Compound  Symmetry  Functional  Remark  Energy relative to the composition-weighted average of Zr2Ru3NiSi3 and Zr2Ru3NiGe3 in their Amm2 forms [meV/atom]
Zr2Ru3NiSi2Ge  Amm2  DFT (PBEsol)  doubtful: the cell and its end members may not have kept one structure  21.36